formula  space group  theory  electronic DOS in a window of about ±0.4 eV centered on the Fermi energy [states/eV per atom]
SrScSb  I4/mmm, #139  GAM  1.142